We ran DFT-PBEsol on a neutral Zr-on-Cu antisite in ZrCuSi2 (P4/nmm) (32-atom cell) and found that its density of states within about 0.4 eV of the Fermi energy is 0.351 states/eV per atom. When IrTaSi (#62) is calculated with PW91, the density of states within about 0.4 eV of the Fermi energy is 0.320 states/eV per atom. We ran WC on AlGa₃AsSb₃ (#156) and found that its density of states within about 0.4 eV of the Fermi energy is 0.058 states/eV per atom. We ran DFT-r2SCAN on Ga substituting for Mg in MgCu4Sn (F-43m) (1 in 4) and found that its density of states within about 0.4 eV of the Fermi energy is 0.176 states/eV per atom. We ran DFT-PBEsol on a neutral Pd vacancy (site 2 of 2) in Pd3Cu (I4/mmm) (32-atom cell) (remark: doubtful) and found that its density of states within about 0.4 eV of the Fermi energy is 1.030 states/eV per atom. We ran optB88-vdW on Sb substituting for Si (site 3 of 3) in TaSiC2 (P3m1) (1 in 9) and found that its density of states within about 0.4 eV of the Fermi energy is 0.358 states/eV per atom. We ran DFT-r2SCAN on a neutral Li interstitial in Si3C2Ge (P21) (24-atom cell) and found that its density of states within about 0.4 eV of the Fermi energy is 0.172 states/eV per atom. We ran DFT (LDA) on a Cl atom occupying a S lattice site in 1T-PtSSe (Cl doping level: 16.7%) (remark: doubtful) and found that its density of states within about 0.4 eV of the Fermi energy is 0.287 states/eV per atom. We ran DFT-PBE on a Cd atom occupying an Ag lattice site (site 2 of 3) in Ag₅Au (#164) (substitution level 1/20) and found that its density of states within about 0.4 eV of the Fermi energy is 0.255 states/eV per atom. When a neutral Mn monovacancy in FeMnLa₂Si₂ (#115) (24-atom host supercell) is calculated with DFT-PBE, the density of states within about 0.4 eV of the Fermi energy is 0.914 states/eV per atom, the degree of spin polarisation around E_F is -25.67 %, the net spin magnetic moment per cell is 6.539 Bohr magnetons and the highest spin magnetic moment among all atomic sites is 2.429 Bohr magnetons. We ran GFN1-xTB (tight binding) on MoSi5C6 (Cm) and found that its density of states within about 0.4 eV of the Fermi energy is 0.259 states/eV per atom. When a neutral Zn-on-In antisite in Ag6ZnIn (P4/mmm) (32-atom cell) is calculated with DFT-PBEsol, the density of states within about 0.4 eV of the Fermi energy is 0.296 states/eV per atom.